ordered IrRhZnAl0.5In0.5 in P-42m by HSE06 → energy of mixing from IrRhZnAl and IrRhZnIn in the P-43m structure 26.16 meV/atom